ScPd/Ge(001) stack by r2SCAN with HSE06 band edges (remark: this method failed its lab check) → electron barrier 0.23 eV, hole barrier 0.42 eV